DFT results

Compound & Space group & Case & Functional & Remark & Result \\
\hline
amorphous 4:2:3 indium-gallium-zinc oxide & - & O atom (bonded to 2 In, 1 Ga and 1 Zn; 2.82 Å from the defect) at an O vacancy with one H 3.4 Å away (charge -1; as H on metal; the missing O was bonded to 1 In, 1 Ga and 2 Zn; the metals nearest to the vacant site are In at 1.4 Å, In at 2.1 Å, In at 2.1 Å, Zn at 3.0 Å and Ga at 3.4 Å) & r2SCAN meta-GGA & such values missed their lab check; a learned potential made the glass; metals trap two of the electrons, and in HSE06 such forms are almost never as stable as charge +1 & quadrupole coupling C_Q of ¹⁷O -2.27 MHz; field-gradient asymmetry η 0.52 \\
amorphous indium gallium oxide with an atomic In:Ga ratio of 1:5 & - & metal atom (of those within 4 Å) whose 1s level changes most at interstitial H (charge +1) & HSE06 ΔSCF on r2SCAN geometries & not checked against measurements; a learned potential made the glass; some sites include a lasting rearrangement of the glass & scatter (1σ) of the core-level Ga 2p binding-energy shift (over 24 sites where that is Ga) 0.28 eV; scatter (1σ) of the core-level In 3d binding-energy shift (over 8 sites where that is In) 0.25 eV \\
borophosphosilicate glass with three B and two P to 14 Si (modelled as Si28B6P4O75) & - & one HF molecule, at one cell's bottleneck, in a ring of 7 Si, 1 B, 3 P and 11 O atoms, centred 2.33 Å from the nearest atom of the undisturbed glass, closest contact H to O 1.65 Å, at the transition state & r2SCAN+rVV10 & the glass is a bond-switching model; for the intact gas, which may also react with the glass & Bader charge of the molecule -0.04 e; bond length in the molecule 0.960 Å; largest displacement of an atom of the glass 0.26 Å; strain energy of the glass 0.21 eV \\
bare monoclinic HfO2(-111) & - & surface Hf atom (bonded to 6 O and H; 1.4 Å below the adsorbate-free surface's top heavy atom) beside intact adsorbed SiH3(NiPr2), coverage 0.76 per nm² & PBEsol ΔSCF on r2SCAN+rVV10 geometries & its lab check passed, but had no case like this; at best metastable, as a reacted form is lower; less sure for a transition metal in a compound & core-level Hf 4f7/2 binding-energy shift (relative to the substrate's own line) -0.03 eV \\
hexagonal La$_2$O$_3$ with a bare (0001) surface & - & O atom (bonded to C, and to 2 La of the surface) of intact adsorbed acetic acid, coverage 0.83 per nm² & HSE06 ΔSCF on r2SCAN+rVV10 geometries & not checked against measurements; at best metastable, as a reacted form is lower; a little less sure, as it converged slowly & core-level O 1s binding-energy shift (relative to O bonded to C in gaseous AcOH) -3.34 eV \\
TaN & #189 & V_N–I complex, I next to 5 Ta and 6 N, including the vacancy's formation, I taken from HI with release of H2, removed N referred to the pure element & r2SCAN+rVV10 on rescaled r2SCAN geometries & not checked against measurements; the small cell strains the trapped impurity, raising its energy & solution energy (without zero-point energy) 13.02 eV; solution energy (with zero-point energy from r2SCAN) 13.06 eV \\
amorphous 3:2:1 indium-gallium-zinc oxide & - & O atom (bonded to 2 In, 1 Ga and 1 Zn; 3.97 Å from the defect) at an O vacancy holding two H (charge +2; as one H on metal and a hydroxyl; the missing O was bonded to 2 In and 1 Ga; nearest metals In at 2.0 Å, In at 2.1 Å, Ga at 2.8 Å, Ga at 3.0 Å and Ga at 3.4 Å) & r2SCAN meta-GGA & such values missed their lab check; a learned potential made the glass & quadrupole coupling C_Q of ¹⁷O -2.71 MHz; field-gradient asymmetry η 0.81 \\
bare Si0.5Ge0.5(100), with buckled dimers (p(2×2)) & - & recoil ejection of Si from the surface, kick along the outward normal to the Si atom, which has 2 Si-Si and 1 Si-Ge bonds to the surface and lies 0.94 Å below the highest atom, 1.22 nm² cell at 0 K & r2SCAN molecular dynamics & not checked against measurements & threshold recoil energy 6.83 eV; ratio of the threshold recoil energy to the frozen-atom removal energy 1.09 \\
amorphous indium zinc oxide with an atomic In:Zn ratio of 1:3 & - & O atom (bonded to 1 In and 3 Zn; 2.41 Å from the defect) at an O vacancy with one H 3.2 Å away (charge -1; as H on metal; the missing O was bonded to 4 Zn; the metals nearest to the vacant site are Zn at 1.5 Å, Zn at 1.6 Å, Zn at 2.0 Å, Zn at 2.7 Å and Zn at 3.2 Å) & HSE06 on r2SCAN geometries & such values missed their lab check; a learned potential made the glass; it may ionize in a larger cell; metals trap two of the electrons, and in HSE06 such forms are almost never as stable as charge +1 & quadrupole coupling C_Q of ¹⁷O -2.20 MHz \\
the reaction cyclo[C(CH)CCCHCH(O)]* + O* → cyclo[C(CH)CCCCH(O)]* + OH* on Ir(100) & - & - & harmonic transition-state theory on optB88-vdW//rev-vdW-DF2 & the same calculation in rev-vdW-DF2 missed its lab check on barriers & log10 of the forward rate constant in s⁻¹ (200 °C, per site at unit coverages) -2.7; log10 of the forward rate constant in s⁻¹ (300 °C, per site at unit coverages) 0.0; log10 of the forward rate constant in s⁻¹ (400 °C, per site at unit coverages) 1.9; log10 of the backward rate constant in s⁻¹ (300 °C, per site at unit coverages) 4.0 \\
hexagonal GaN & - & Sn replacing Ga neighboring Mn replacing Ga, charge +1, spin 2, about C1 symmetry, nucleus: Ga with 4 N at 1.92 to 1.96 Å, 3.26 Å from the atom with the most spin & HSE06 hybrid DFT & the isotropic part lacks core polarization & isotropic ⁶⁹Ga hyperfine coupling a 17.4 MHz; axial ⁶⁹Ga hyperfine coupling b (A∥ = a + 2b) 1.11 MHz \\
one Hf adatom at the A step of Al(111), the step with a square microfacet & - & - & r2SCAN+rVV10 & the adatom is metastable, as it's lower once it enters or rearranges the surface & distance to the nearest Al atom (at the step's foot) 2.67 Å; magnitude of its Hirshfeld spin moment (at the step's foot) 0.00 μB \\
hexagonal GeO$_2$ & - & S replacing O, net spin 0 μB at charge +2 and 1 μB at charge +1, in a metastable form at charge +2 & r2SCAN meta-GGA & the same atoms are lower as another defect; one vibration describes it poorly; from an extrapolated curve; such values missed their lab check & Huang Rhys factor (charge +2, from the geometry of charge +1) 47 \\
GaAs & #216 & Ni_Ga substitutional defect at a 30° Shockley partial with As core, Burgers vector 1/6⟨112⟩, line along ⟨110⟩, glide plane (111), core structure: glide set, with its core atoms paired along the line, one defect per 16.0 Å of line & r2SCAN meta-GGA & not checked against measurements & transition level above the bulk valence band (0/-1, in the bulk) 0.29 eV \\
diffusion of the interstitial B along the Σ5 (310)[001] symmetric tilt grain boundary in θ-CuAl2 & - & - & r2SCAN meta-GGA & not checked against measurements; a path might leave an antisite behind; some host atoms leave their sites in the lowest form & migration barrier (along [1-30]) 1.52 eV; migration barrier in the easiest direction minus the bulk's 0.33 eV; migration barrier in the easiest direction minus the bulk's, plus the segregation energy 0.01 eV \\
m-ZrO$_2$ & - & Be replacing Zr, net spin 0 μB at charge 0 and 1 μB at charge -1, in a metastable form at charge -1 & HISS & it has rearranged away from the named sites; the same atoms are lower as another defect; a lower electronic state was found; one charge is never the lowest (negative U); one vibration describes it poorly; from an extrapolated curve; such barriers missed their lab check, and real ones can be far lower & classical capture barrier from the configuration-coordinate curves (electron capture at charge 0) 0.10 eV; Marcus capture barrier (electron capture at charge 0) 0.02 eV \\